Simulation summary

the gas-phase reaction TiF(OMe)3 → TiF(OMe)2 + OMe
functional: PBE0-D3(BJ)
Ti-O distance to the leaving ligand in the reactant: 1.776 Å
total Wiberg-Mayer bond order to the leaving ligand: 1.01
relaxed force constant of the bond that breaks: 377 N/m
Bader charge on the leaving ligand in the reactant: -0.55 e
electronic dissociation energy to unrelaxed fragments: 447 kJ/mol

zircon-type HfSiO4, O-site N neighboring a H interstitial defect, q = +2, point group C1
functional: PBEsol at r²SCAN's lattice
distance H···O (to the nearest acceptor that the defect's H faces): 1.938 Å
bond length N-H (at the defect): 1.048 Å

hydroxylated monoclinic ZrO2(-111), with 4.5 bridging OH per nm², reaction O-H* + MoO2Br2 → O-MoO2Br* + HBr, 1.33 nm² cell
functional: optB88-vdW//r²SCAN+rVV10
remark: r2SCAN+rVV10 missed its lab check on barriers
transition-state energy (relative to the separated reactants): -1.83 eV

wurtzite Al0.75Sc0.25N with 8.33% La on the cation sublattice, (0001) film, equibiaxial strain +1%, one SQS realization (Al32Sc12La4N48), single polarization domain
functional: DFT (LDA)
remark: not checked against measurements
piezoelectric constant e33: 2.80 C/m²
piezoelectric constant e31: -0.69 C/m²
piezoelectric constant e15: -0.40 C/m²
piezoelectric constant e31,f of a clamped film: -2.40 C/m²

amorphous multicomponent oxide with In, Ga and Zn cations in a mole ratio of 3:1:1, Ga atom (bonded to 4 O at 1.83 to 1.90 Å), defect-free quenched configuration #4
functional: HSE06 on r²SCAN geometries
remark: such values missed their lab check; a learned potential made the glass; the sign means little, as η is near 1
quadrupole coupling C_Q of ⁷¹Ga: -13.5 MHz

cubic BN, N vacancy, charge 0, spin 1/2, about D2d symmetry, nucleus: B with 3 N at 1.53 to 1.60 Å, with the most spin, mean of 4 alike
functional: DFT-HSE06
remark: the sign means little, as η is near 1
quadrupole coupling eQVzz/h of ¹¹B: 0.80 MHz
field-gradient asymmetry η: 0.96

SiO2 on Si(001) under 1.5% biaxial tension, Si atom (bonded to 1 O at 1.66 Å and 2 Si at 2.38 Å; 1.5 Å from the defect's centre; 0.9 Å into the Si from the interface) at an O vacancy (charge 0; 0.3 Å into the Si from the interface) in a stack
functional: HSE06 ΔSCF
remark: atoms' shifts narrowly missed their lab check; one small model of the interface; the frozen core made Si's shifts 12% too large in test molecules
core-level Si 2p binding-energy shift (relative to the mean line inside the Si without the defect): 1.17 eV

TiSi2 (space group Fddd), one N atom captured by the Si monovacancy, N with 1 Si and 3 Ti neighbors
functional: DFT-r2SCAN
remark: rough, from a coarse k-mesh
relaxation volume: 2.2 Å³

monoclinic HfO2 (space group P21/c), Na on Hf's site, charge -2, spin 1/2, about C1 symmetry, nucleus: Hf with 7 O at 1.98 to 2.28 Å, 4.68 Å from the atom with the most spin
functional: r²SCAN on HSE06 geometries
remark: this charge is never the stable one
net spin on the atom (in its Voronoi cell): 0.001 electrons

Ni(CH2CCH2)/NiSi2(111) (Si-terminated)
functional: optB88-vdW//rev-vdW-DF2
remark: the same calculation in rev-vdW-DF2 missed its lab check
formation energy (against Ni(s), CH4(g) and H2(g)): 2.73 eV

α-BeO, O-site C, using elemental reference phases for the atomic chemical potentials
functional: rev-vdW-DF2 with HSE06 band edges
remark: not checked against measurements
formation energy with Fermi level in mid gap: 10.36 eV
most stable charge with Fermi level in mid gap: -1 e

solid C10H32Si6 (SMILES C[SiH]1[Si](C)(C)[Si](C)(C)[SiH](C)[Si](C)(C)[Si]1(C)C), molecular crystal, space group P21/c, Z = 2 in the primitive cell
functional: r²SCAN+rVV10//rev-vdW-DF2
remark: the same calculation in rev-vdW-DF2 missed its lab check on differences between like compounds
static sublimation energy (no vibrations): 105.8 kJ/mol
sublimation enthalpy at 298 K: 101.6 kJ/mol

the gas-phase abstraction Ru(PhEt)(chd) + OH → Ru(cyclo[CH2CHCHCHCHCH])(PhEt) + H2O, PhEt: ethylbenzene, chd: 1,3-cyclohexadiene
functional: transition-state theory with Eckart tunneling on r²SCAN-D4//ωB97X-D3(BJ)
remark: not checked against measurements; in ωB97M-V at 300 °C it's limited by collisions, so only an upper bound; part of the path wasn't followed, so the barrier may be higher; overstated, as the saddle lies below the reactants
log10 of the rate constant in cm³ molecule⁻¹ s⁻¹ (100 °C, high-pressure limit): -9.3
log10 of the rate constant in cm³ molecule⁻¹ s⁻¹ (200 °C, high-pressure limit): -9.2
log10 of the rate constant in cm³ molecule⁻¹ s⁻¹ (300 °C, high-pressure limit): -9.2
log10 of the rate constant in cm³ molecule⁻¹ s⁻¹ (400 °C, high-pressure limit): -9.1

gas-phase dissociative electron attachment e⁻ + Zn(CH2tBu)Cl → ZnCl + CH2tBu⁻
functional: ωB97M-V//ωB97X-D3(BJ)
remark: not checked against measurements
thermochemical threshold energy at 0 K: 3.00 eV

gas-phase reaction SEt2 → SHEt + C2H4
functional: ωB97M-V//PBE0-D3(BJ)
remark: not checked against measurements
activation enthalpy at 298 K (one step): 286.6 kJ/mol
Gibbs energy of activation at 298 K and 1 bar (one step): 283 kJ/mol
Gibbs energy of activation at 500 K and 1 bar (one step): 280 kJ/mol
Gibbs energy of activation at 700 K and 1 bar (one step): 277 kJ/mol

in-plane V_Se–V_Se divacancy in free-standing monolayer 1T-SnSe2
functional: dielectric-dependent range-separated hybrid r²SCAN
remark: a shallow level, mostly set by the cell's size; depends on the cell's size; such values missed their lab check
transition level above valence band (+2/+1): 1.13 eV
transition level below conduction band (+2/+1): 1.23 eV
transition level relative to the vacuum level (+2/+1): -5.92 eV